First-principles data

At the r2SCAN+D3(BJ) level, TiHf<sub>2</sub>SeS<sub>5</sub> (space group P1) shows an average volume per atom of 21.8 Å^3/atom.
According to SevenNet-l3i5 (machine-learned potential), Mg2LaZn2 (space group I4/mmm) (-3% biaxial strain in the (110) plane) has an average volume per atom of 22.3 Å^3/atom.